We ran PET-OMat-S (machine-learned potential) on GaAlPSb [P3m1] (remark: without LO-TO splitting) and found that its top zone-centre optical mode is 365 cm⁻¹.